r2SCAN predicts that an O atom (bonded to 2 Ga and 1 Zn; 3.10 Å from the defect) at an O vacancy with one H 3.7 Å away (charge -1; as H on metal; the missing O was bonded to 2 Ga and 1 Zn; the metals nearest to the vacant site are Zn at 1.4 Å, In at 1.9 Å, Zn at 2.3 Å, Ga at 3.0 Å and Zn at 3.3 Å) in amorphous oxide with a metal composition of In:Ga:Zn = 1:1:2 (remark: such values missed their lab check; a learned potential made the glass; metals trap two of the electrons, and in HSE06 such forms are almost never as stable as charge +1) has a ¹⁷O quadrupole coupling C_Q (eQV_zz/h) of 5.43 MHz and an EFG tensor asymmetry of 0.41.